DFT results

compound  space group  theory  result
HfScZr2  R3m, rhombohedral  r2SCAN  ε_2 at 3 eV excluding the intraband (Drude) term 13; ε_2 at 5 eV excluding the intraband (Drude) term 7.0
Pd3RhTe6  R3, rhombohedral  r2SCAN  ε_2 at 0.5 eV excluding the intraband (Drude) term 86; ε_2 at 0.75 eV excluding the intraband (Drude) term 44; ε_2 at 1 eV excluding the intraband (Drude) term 31; ε_2 at 1.25 eV excluding the intraband (Drude) term 23; ε_2 at 1.5 eV excluding the intraband (Drude) term 22; ε_2 at 2 eV excluding the intraband (Drude) term 20
Ge2IrPt  Pmc2_1, orthorhombic  r2SCAN  ε_2 at 3 eV excluding the intraband (Drude) term 17; ε_2 at 5 eV excluding the intraband (Drude) term 12
Se8Sn4Sr  R-3m, rhombohedral  r2SCAN+rVV10  ε_2 at 0.5 eV excluding the intraband (Drude) term 7.0; ε_2 at 0.75 eV excluding the intraband (Drude) term 1.5; ε_2 at 1 eV excluding the intraband (Drude) term 0.92; ε_2 at 1.25 eV excluding the intraband (Drude) term 0.36; ε_2 at 1.5 eV excluding the intraband (Drude) term 0.07; ε_2 at 2 eV excluding the intraband (Drude) term 1.7